First-principles data

| Compound | Space group | Functional | Elastic shear modulus [GPa] | E-modulus [GPa] | experiment |
|---|---|---|---|---|---|
| In2TeSe4 | C2/m | r2SCAN+rVV10 | 13 | 33 | - |
| YZr | Pbcm | DFT (PBEsol) | 20 | 54 | - |
| 3R-copper scandium oxide | - | r2SCAN+U | 47 | 128 | - |
| Y2CrSbO7 | Imma | DFT (r2SCAN) | 112 | 281 | - |
| Al2SiTe | I-42d | DFT (r2SCAN) | 33 | 83 | - |
| Ra3Sc4O9 | R-3m | DFT (r2SCAN) | 63 | 164 | - |
| alpha-strontium phosphate | R-3m | DFT (r2SCAN) | 49 | 127 | - |
| ScTe | P63/mmc | DFT (r2SCAN) | 34 | 88 | - |
| CuAsTe | Pnma | DFT (r2SCAN) | 23 | 62 | - |
| In4Sb2S9 | P21/m | DFT (r2SCAN) | 14 | 36 | - |
| Ba2CrVO6 | P63/mmc | r2SCAN+U | 92 | 227 | - |
| intermetallic YPdAg | Cmcm | r2SCAN+rVV10 | 30 | 82 | - |
| ordered CaTe0.25Se0.75 | R3m | DFT (r2SCAN) | 5 | 14 | - |
| Sr2HfO4 | Pbam | DFT (r2SCAN) | 63 | 161 | - |
| Cu2HgSnSe3S | Cm | r2SCAN+rVV10 | 21 | 58 | - |
| manganese cobalt silicide (Mn3CoSi4) | R3 | DFT (r2SCAN) | 106 | 268 | - |
| intermetallic CoPd5 | Cmmm | DFT (r2SCAN) | 65 | 174 | - |
| SrNiSn | Pnma | DFT (r2SCAN) | 25 | 65 | - |
| La2GeTe4 | C2/m | r2SCAN+rVV10 | 14 | 38 | - |
| dysprosium rhodium silicide (Dy3Rh7Si4) | C2/m | DFT (r2SCAN) | 77 | 201 | - |
| telluronevskite (Bi3TeSe2) | - | r2SCAN+rVV10 | 19 | 47 | - |
| Cr5SiB2 | I4/mcm | DFT (r2SCAN) | 160 | 363 | - |
| AlN | F-43m | r2SCAN+rVV10 | 132 | 327 | AlN (P63mc): shear modulus 137 GPa (ceramic, 298 K); AlN (hexagonal, P63mc): Young's modulus 330 GPa |
| sodium barium iron arsenide (NaBaFe4As4) | Cmmm | DFT (r2SCAN) | 27 | 68 | - |
| CsNdHgTe3 | Cmcm | r2SCAN+rVV10 | 13 | 33 | - |
| LaMgCu2 | P63/mmc | DFT (r2SCAN) | 23 | 61 | - |
| Y2AsS | R-3m | DFT (r2SCAN) | 59 | 144 | - |
| skutterudite Sn3Ir2Se3 | R-3 | DFT (r2SCAN) | 61 | 153 | - |
| intermetallic RhHgTl3 | Pm-3m | r2SCAN+rVV10 | 21 | 57 | - |
| Ruddlesden–Popper Sr4V3O10 | - | DFT (r2SCAN) | 97 | 244 | - |
| Ga8GeO14 | Pmc2_1 | DFT (r2SCAN) | 54 | 139 | - |
| Ca4Cu3Ga | Pmm2 | r2SCAN+rVV10 | 18 | 46 | - |